Compound	Space group	System	Theory	Remark	Result
β-Si₃N₄(0001) surface terminated with 6.0 NH₂ and 6.0 NH per nm²	-	band of the N-H stretch of hydrogen-bonded NH2 bonded to Hf and Si (the higher in wavenumber of 2 such; one mode per cell) at the reacting site after the step N-HfCl3* + NH3 → N-HfCl2(NH2)* + HCl (earlier: HfCl4 binds at N-H and loses Cl as HCl), in-plane cell area of 1.5 nm²	PBEsol	not checked against measurements; the product may have lower forms; rough, from few k-points	infrared intensity (per cell, summed over both in-plane directions) 37 km/mol
BN	F-43m	Fe on B's site, charge -1, 4 unpaired electrons	r2SCAN	-	distance from Fe to N (the 4 nearest N) 1.83 Å; stretching force constant between Fe and N (the 4 nearest N) 19.8 eV/Å²
GaN (gallium nitride)	-	Fe_Ga–Li_Ga pair, charge 0, spin 5/2, about C1 symmetry, nucleus: N with 1 Fe at 1.85 Å, 2 Ga at 1.95 to 1.96 Å and 1 Li at 2.15 Å, 1.85 Å from the atom with the most spin	PBEsol on HSE06 geometries	the ground state is unsure; may be spin-contaminated; not a gapped ground state in this method	isotropic ¹⁴N hyperfine coupling a 3.73 MHz; axial ¹⁴N hyperfine coupling b (A∥ = a + 2b) -1.97 MHz; quadrupole coupling eQVzz/h of ¹⁴N 1.56 MHz; net spin on the atom (in its Voronoi cell) 0.101 electrons
BAs (F-43m) at 6.25% Si occupancy of the B site (2.3×10²¹ Si atoms per cm³)	-	neutral dopants arranged periodically, fixed undoped r2SCAN cell, without spin-orbit interaction	TASK on r²SCAN geometries	the same calculation in HSE06 missed its lab check; the Fermi level is uncertain	Fermi level above the valence band edge 1.912 eV
wurtzite ZnO with 8.33% Li on the cation sublattice compensated by V_O on 4.17% of O sites	-	cell relaxed to zero stress, single Zn₄₄Li₄O₄₆ SQS, all units switched together via the layered hexagonal phase	PBEsol	not checked against measurements	switching barrier 94.6 meV per formula unit; energy of the reversed state relative to the start, with the dopants left in place 14.6 meV per formula unit; spontaneous polarization (half the charge switched along c) 81.5 μC/cm²
Ge diffusion along the coincidence-site-lattice interface between Cu(111) and Ta-terminated WC-structured TaN(0001)	-	4:3 lattice match, 30° rotation, strains of -0.6% and -0.6% in TaN	r2SCAN	this method missed its lab check; an idealized interface	energy of the substitutional Ge above the most stable state of Ge there 0.00 eV; energy of the pair of substitutional Ge and a vacancy on Cu sites above the most stable state of Ge there 0.33 eV; energy of the Ge interstitial or interstitialcy above the most stable state of Ge there 0.86 eV
the reaction SiBr2Cl* → SiBr2* + Cl* on Si-terminated HfSi(210) (axes b < c < a)	-	-	RPBE//rev-vdW-DF2	-	activation barrier from the adsorbed reactant 0.15 eV
4H-silicon carbide	-	P_Si–V_C pair, C(k) and Si(k) sites, spin moment 0 μB in the +1 charge state and 1 μB in the 0 charge state, with the +1 state in a metastable geometry	r2SCAN	-	mass-weighted displacement ΔQ between the charge states (+1/0) 1.66 amu^½ Å; largest displacement of an atom between the charge states (+1/0) 0.19 Å
amorphous InZnO_x (In/Zn = 2/1)	-	Zn atom (bonded to 4 O at 1.89 to 2.06 Å), sample 4, generated by quenching, no defect introduced	r²SCAN with semicore states	such values missed their lab check; a learned potential made the glass	quadrupole coupling C_Q of ⁶⁷Zn 25.2 MHz
silicon at a Σ7 (321)[1̄11] symmetrical tilt grain boundary in body-centered cubic tungsten	-	boundary loaded with 1.06 solute atoms per nm²	r2SCAN	this method missed its lab check	segregation energy from its most stable site in bulk W (negative if bound) (most stable site) -1.31 eV
a-In–Ga–Zn–O with cation ratio In:Ga:Zn = 1:1:2	-	Zn atom (bonded to 4 O at 1.90 to 2.05 Å) (the higher in coupling of 2 such), sample 7, generated by quenching, no defect introduced	r²SCAN with semicore states	such values missed their lab check; a learned potential made the glass	quadrupole coupling C_Q of ⁶⁷Zn 20.4 MHz
monoclinic ZrO₂(010) sandwiched between TiN(001) electrodes	-	Al on Zr's site (2.4 Å into the monoclinic ZrO2(010) from the electrode's outer plane; nearest its centre are Al at 0.0 Å, O at 1.8 Å and O at 1.9 Å) in a stack	PBEsol on r²SCAN geometries	atoms' shifts narrowly missed their lab check; one small model of the interface; the stack has a lower, rebuilt form; includes a wider rearrangement of the stack; the stack's own moments are left out	initial-state Ti 2p binding-energy shift caused by the defect (mean over 2 atoms 3.1 Å from the defect's centre) -0.03 eV; initial-state Zr 3d binding-energy shift caused by the defect (one atom 3.1 Å from the defect's centre) -0.05 eV; initial-state Ti 2p binding-energy shift caused by the defect (one atom 3.2 Å from the defect's centre, the lower in value of 2 sorts there) -0.01 eV; initial-state Ti 2p binding-energy shift caused by the defect (one atom 3.2 Å from the defect's centre, the higher in value of 2 sorts there) 0.10 eV; initial-state O 1s binding-energy shift caused by the defect (one atom 3.4 Å from the defect's centre) -0.07 eV; initial-state Zr 3d binding-energy shift caused by the defect (one atom 3.6 Å from the defect's centre) 0.10 eV
the reactant complex of the gas-phase protolysis Cu(hfac)(vtms) + N2H4 → Cu(NH2NH)(vtms) + Hhfac	-	singlet; Hhfac: hexafluoroacetylacetone (enol), hfac: hexafluoroacetylacetonate, vtms: vinyltrimethylsilane, SiC5H12	ωB97X-D3(BJ)	-	Cu-O distance (bond that the reaction breaks) 2.02 Å; Cu-O Mayer bond order (bond that the reaction breaks) 0.53; H-N distance (bond that the reaction breaks) 1.02 Å; H-N Mayer bond order (bond that the reaction breaks) 0.99; Cu-N distance (bond that the reaction forms) 2.10 Å; Cu-N Mayer bond order (bond that the reaction forms) 0.42
TiSi	Pnma	Cd on Ti's site	PBEsol on r²SCAN geometries	not checked against measurements	solution energy (against bulk Cd and bulk Ti) 3.80 eV
amorphous In-Ga oxide (In:Ga = 1:2)	-	In atom (with a share of the trapped electrons; neighbours O at 2.22, 2.24, 2.25 and 2.31 Å; nearest metal Ga at 2.75 Å; 1.69 Å from the defect) at an O vacancy holding one H (charge -1; as H on metal; the missing O was bonded to 1 In and 2 Ga; nearest metals Ga at 1.6 Å, In at 1.7 Å, Ga at 2.1 Å, Ga at 3.2 Å and Ga at 3.8 Å)	r2SCAN	a learned potential made the glass; metals trap two of the electrons, and in HSE06 such forms are almost never as stable as charge +1	gain of s electrons in the atom's sphere (relative to the same atom without the defect) 0.16
Al₀.₇₅Sc₀.₂₅N in the NaCl (B1) structure containing 8.33% magnesium and 8.33% hafnium on the metal sites	-	zero stress, one Al₂₈Sc₁₂Hf₄Mg₄N₄₈ special quasirandom structure (SQS)	r2SCAN	the same calculation in HSE06 missed its lab check	calculated band gap (counting any defect levels) 1.63 eV
Ru(0001)/m-HfO₂(001) (P21/c)/Ru(0001) capacitor under short-circuit boundary conditions	-	8 cation planes thick, clamped to the polar phase's lattice, twofold axis a along the polar phase's long axis, hcp Ru strained to fit the film, abrupt single-domain model	PBEsol with a finer k-mesh on r²SCAN+rVV10 geometries	the same calculation in HSE06 missed its lab check; the electrode is strained by up to 6.4%	electron barrier (mean of both interfaces) 1.19 eV; hole barrier (mean of both interfaces) 2.85 eV
gas-phase ligand exchange Cu(iPr-amd) + SiH2Cl2 → CuH + SiHCl2N(C(CH3)(NCH(CH3)2))(CH(CH3)2)	-	iPr-amd: N,N'-diisopropylacetamidinate	ωB97X-D3(BJ)	-	reaction entropy at 298 K and 1 bar -37.1 J/(mol K); zero-point contribution to the reaction enthalpy -2.7 kJ/mol
Ir(CH₂CHCH₂)₃_ads on iridium (100)	-	-	r²SCAN+rVV10//rev-vdW-DF2	the same calculation in rev-vdW-DF2 missed its lab check	adsorption energy (negative if bound) -2.21 eV; formation energy (against Ir(s), CH4(g) and H2(g)) 9.61 eV
Mo (molybdenum)	Im3̄m	interstitial B paired with Ti substituting for Mo, 108-site supercell, pair separation 4.81 Å, 1 common host neighbor, B coordinated by 6 Mo	r2SCAN	-	shortest B-Mo distance 1.98 Å
hydroxylated hexagonal La2O3(0001), with 10.0 OH per nm²	-	surface O atom (bonded to H and 2 La; accepting an H bond from O; 0.1 Å below the adsorbate-free surface's top heavy atom) beside reacted SiH2I2 (split into H2ISi (on O) and I (on La)), coverage 0.83 per nm²	HSE06 ΔSCF on r²SCAN+rVV10 geometries	its lab check passed, but had no case like this; one of several forms of this termination; the surface is metastable, as it has a lower form; other products may be lower; a little less sure, as it converged slowly	core-level O 1s binding energy (from the vacuum level of the adsorbate-free surface, calibrated to one measured line) 534.38 eV
the product complex of the gas-phase ligand exchange SiH(N(CH3)2)3 + Zn(C2H5)2 → Si(CH2CH3)(N(CH3)2)3 + ZnH(C2H5)	-	singlet	PW6B95-D3(BJ)//ωB97X-D3(BJ)	not checked against measurements	enthalpy at 298 K relative to the separated reactants -76.7 kJ/mol
OH- and H-passivated Si(100)-2×1 (one of each per dimer, OH lining one side of the row and H the other)	-	I atom (bonded to Si of the surface; accepting an H bond from O) of reacted HI (split into I (on Si) and H (on Si)), surface coverage 0.85 nm⁻²	PBEsol ΔSCF on r²SCAN+rVV10 geometries	not checked against measurements; the surface is metastable, as it has a lower form; other products may be lower	core-level I 3d5/2 binding-energy shift (relative to I bonded to H in gaseous HI) -3.33 eV
Cu substituting for Mo at the coincidence interface of tetragonal MoSi₂(110) with Si-terminated 3C-SiC(111)	-	one solute per 0.71 nm² of interface, lattice-matched at 4:9 surface cells with a 0.1° twist, mismatch strain of -2% and -2.3% taken up by SiC	PBEsol	the same calculation in r2SCAN missed its lab check; an idealized interface, with no sites tried inside the SiC	Rice-Wang change in the work of separation per solute atom (negative if embrittling) (solute on the MoSi2 fracture surface) -1.05 eV